α-Al₂O₃, pair made of an Y substitutional on Al and a native O interstitial, charge +1, C1 symmetry, atom: the defect's O, with 1 O, 1 Al and 1 Y as neighbours
functional: r2SCAN
highest local vibrational mode (LVM) frequency with only this atom allowed to move: 830 cm-1
single-atom vibrational frequency along the axis of intermediate stiffness with all other atoms frozen: 582 cm-1
Einstein wavenumber along the softest principal axis (all other atoms fixed): 366 cm-1

bixbyite Sc₂O₃, pair made of an Al substitutional on Sc and a Zr substitutional on Sc, charge 0, C1 symmetry, atom: the defect's Al, with 6 O as neighbours
functional: RPBE at r²SCAN's lattice
highest local vibrational mode (LVM) frequency with only this atom allowed to move: 416 cm-1

zinc-blende GaAs (F4̄3m), pair made of an O substitutional on As and a Si substitutional on Ga, charge 0, Cs symmetry, atom: the defect's O, with 1 Si and 1 Ga as neighbours
functional: r2SCAN
highest local vibrational mode (LVM) frequency with only this atom allowed to move: 738 cm-1
single-atom vibrational frequency along the axis of intermediate stiffness with all other atoms frozen: 265 cm-1
Einstein wavenumber along the softest principal axis (all other atoms fixed): 211 cm-1

diamond-cubic Ge, substitutional S, at the measured lattice, charge +1, Td symmetry, atom: the defect's S, with 4 Ge as neighbours
functional: PBEsol
remark: the cell may be too small
largest wavenumber from the one-atom partial Hessian (rest of the 64-site supercell frozen, one k-point): 198 cm-1

zircon-type HfSiO₄, pair made of a B substitutional on Si and an Y substitutional on Hf, charge 0, Cs symmetry, atom: the defect's B, with 4 O as neighbours
functional: r2SCAN
highest local vibrational mode (LVM) frequency with only this atom allowed to move: 1023 cm-1
single-atom vibrational frequency along the axis of intermediate stiffness with all other atoms frozen: 983 cm-1
Einstein wavenumber along the softest principal axis (all other atoms fixed): 531 cm-1

monoclinic HfO₂, pair made of a N substitutional on O and a S substitutional on O, charge +1, at a 3-fold site of O, C1 symmetry, atom: the defect's S, with 1 N, 3 Hf and 6 O as neighbours
functional: r2SCAN
highest local vibrational mode (LVM) frequency with only this atom allowed to move: 500 cm-1
single-atom vibrational frequency along the axis of intermediate stiffness with all other atoms frozen: 347 cm-1
Einstein wavenumber along the softest principal axis (all other atoms fixed): 304 cm-1

hexagonal BN, pair made of a Mg substitutional on B and N on the B site, at the measured lattice, charge +1, C1 symmetry, atom: the defect's N, with 3 N as neighbours
functional: HSE06
highest local vibrational mode (LVM) frequency with only this atom allowed to move: 1235 cm-1

Si2N2O (Cmc21), N on O's site, charge +1, Cs symmetry, atom: the defect's N, with 2 Si as neighbours
functional: r2SCAN
highest local vibrational mode (LVM) frequency with only this atom allowed to move: 923 cm-1
single-atom vibrational frequency along the axis of intermediate stiffness with all other atoms frozen: 342 cm-1
Einstein wavenumber along the softest principal axis (all other atoms fixed): 303 cm-1

diamond cubic Si, Al interstitial, charge +2, Td symmetry, atom: the defect's Al, with 10 Si as neighbours
functional: RPBE at r²SCAN's lattice
largest wavenumber from the one-atom partial Hessian (rest of the 64-site supercell frozen, one k-point): 279 cm-1

monoclinic ZrO2 (P21/c), S on O's site, charge +2, at a 3-fold site of O, C1 symmetry, atom: the defect's S, with 1 O and 3 Zr as neighbours
functional: RPBE at r²SCAN's lattice
highest local vibrational mode (LVM) frequency with only this atom allowed to move: 444 cm-1

4H-SiC, O substitutional on C, 4H polytype, charge +1, Cs symmetry, atom: the defect's O, with 3 Si as neighbours
functional: PBEsol at r²SCAN's lattice
highest local vibrational mode (LVM) frequency with only this atom allowed to move: 419 cm-1

bixbyite In2O3 (Ia-3), N on O's site next to Si on In's site, charge +4, C1 symmetry, atom: the defect's N, with 2 O and 1 Si as neighbours
functional: r2SCAN
remark: the defect has a further local mode, which wasn't calculated
highest local vibrational mode (LVM) frequency with only this atom allowed to move: 854 cm-1
single-atom vibrational frequency along the axis of intermediate stiffness with all other atoms frozen: 578 cm-1
Einstein wavenumber along the softest principal axis (all other atoms fixed): 524 cm-1